Calculated properties

Formula & Space group & System & Method & Remark & Result \\
\hline
barium mercury oxide (BaHgO2) & R-3m & - & r²SCAN, harmonic & - & lowest optical phonon at Γ (negative if imaginary) by r2SCAN 77 cm⁻¹; highest phonon at Γ without the LO shift by r2SCAN 643 cm⁻¹; lowest phonon among the waves that double the cell (negative if imaginary) by r2SCAN 19 cm⁻¹; most imaginary phonon (negative, or 0 if there is none) by r2SCAN 0 cm⁻¹; top of the phonon spectrum by r2SCAN 708 cm⁻¹; mean phonon frequency by r2SCAN 222 cm⁻¹ \\
NaSrDyWO6 & F-43m & - & hybrid DFT (HSE06) & 4f levels left out & calculated band gap 3.96 eV \\
barium copper sulfur fluoride & P4/nmm & (112) facet & DFT (r2SCAN) & - & surface energy 0.52 J/m2 \\
Si3As4 & P-43m & - & r²SCAN+rVV10 & - & lattice thermal conductivity in its best direction at 300 K by the Boltzmann equation in r2SCAN 20.43 W/(m K) \\
B2 CaTl & - & (211) facet & r²SCAN+rVV10 & - & work function 3.17 eV \\
Lu2CoAl3 intermetallic & P63/mmc & - & r²SCAN, from the optical spectrum & - & plasma energy of the free electrons 2.41 eV \\
magnesium cadmium selenide (MgCdSe2) & Pna21 & - & DFT (r2SCAN) & - & formation energy -1.12 eV/atom \\
sodium platinum sulfide (Na2PtS2) & Cmc21 & - & r²SCAN+rVV10, at 300 K with vibrations & - & volume at 300 K with vibrations by r2SCAN 20.04 Å³ per atom \\